First-principles data

formula, system, functional, remark, BE(Mo 3d5/2) relative to the Fermi edge with single-line experimental calibration [eV], Mo 3d5/2 binding energy shift relative to the substrate peak [eV]
adsorbate-free Mo(110), "surface Mo atom (bonded to 10 Mo, and to Si of the adsorbate; 0.1 Å below the adsorbate-free surface's top heavy atom) beside the adsorbed product of the step SiCl4 → SiCl3* + Cl*, coverage 0.89 per nm²", PBEsol ΔSCF on r²SCAN+rVV10 geometries, "its lab check passed, but had no case like this; the product may have lower forms", 227.43, -0.47